First-principles data

Ni₃SiH in R3̄c by r2SCAN → net spin moment 0.00 μ_B/atom
BiSn₄PTe₄ in I4/m by r2SCAN → net spin moment 0.00 μ_B/atom
aluminum boride (Al₃B₈) in Cmmm by r2SCAN → net spin moment 0.00 μ_B/atom
TiTaCNBr₂ in Pmm2 by r2SCAN → net spin moment 0.00 μ_B/atom